MnP2O7 in #2 was studied in r2SCAN+U, where its depth of the other spin channel's band edge below the valence band maximum equals 0.10 eV and its E_CBM(opposite spin) − E_CBM equals 0.80 eV. Na2IrH2F8 in #12 was studied in r²SCAN, where its depth of the other spin channel's band edge below the valence band maximum equals 0.26 eV and its E_CBM(opposite spin) − E_CBM equals 2.30 eV. Ce2Hf2O7 in Fd-3m was studied in r2SCAN+U, where its depth of the other spin channel's band edge below the valence band maximum equals 2.50 eV and its E_CBM(opposite spin) − E_CBM equals 0.50 eV. PdP3O9 in #2 was studied in r²SCAN, where its depth of the other spin channel's band edge below the valence band maximum equals 0.71 eV and its E_CBM(opposite spin) − E_CBM equals 0.28 eV. Within r2SCAN+rVV10, Fr2Pd3US6 in #69 is found to have a depth of the other spin channel's band edge below the valence band maximum of 0.84 eV and an E_CBM(opposite spin) − E_CBM of 0.31 eV. LiIn2CrBr6 in #14 was studied in r2SCAN+U+rVV10, where its depth of the other spin channel's band edge below the valence band maximum equals 0.07 eV and its E_CBM(opposite spin) − E_CBM equals 1.63 eV. Na2MnU2(C2O4)6·4H2O in #2 was studied in r2SCAN+U, where its depth of the other spin channel's band edge below the valence band maximum equals 1.35 eV and its E_CBM(opposite spin) − E_CBM equals 0.82 eV. Within r2SCAN+U+rVV10, Ti3SeCl7 in #143 is found to have a depth of the other spin channel's band edge below the valence band maximum of 1.24 eV and an E_CBM(opposite spin) − E_CBM of 0.36 eV. Within r2SCAN+U, Li4Cr2Sn3V3O16 in #1 is found to have a depth of the other spin channel's band edge below the valence band maximum of 0.03 eV and an E_CBM(opposite spin) − E_CBM of 0.72 eV. CrBO3 in R-3c was studied in r2SCAN+U, where its depth of the other spin channel's band edge below the valence band maximum equals 1.11 eV and its E_CBM(opposite spin) − E_CBM equals 0.66 eV. Within r2SCAN+U, francisite-type YCu3O2(SeO3)2Cl is found to have a depth of the other spin channel's band edge below the valence band maximum of 0.16 eV and an E_CBM(opposite spin) − E_CBM of 1.41 eV. Within r2SCAN+U, Li5Cr3(PO4)4 in #1 is found to have a depth of the other spin channel's band edge below the valence band maximum of 0.56 eV and an E_CBM(opposite spin) − E_CBM of 0.50 eV. Gd3BiSn4O14 in #166 was studied in r²SCAN, where its depth of the other spin channel's band edge below the valence band maximum equals 0.05 eV and its E_CBM(opposite spin) − E_CBM equals 0.03 eV. K4EuP2S8 in #72 was studied in r2SCAN+rVV10, where its depth of the other spin channel's band edge below the valence band maximum equals 2.48 eV and its E_CBM(opposite spin) − E_CBM equals 0.02 eV. Within r2SCAN+U, RbUV2O8 in P-3m1 is found to have a depth of the other spin channel's band edge below the valence band maximum of 1.06 eV and an E_CBM(opposite spin) − E_CBM of 0.27 eV. Within r2SCAN+U, Y2V3O9 in #4 is found to have a depth of the other spin channel's band edge below the valence band maximum of 1.68 eV and an E_CBM(opposite spin) − E_CBM of 0.54 eV.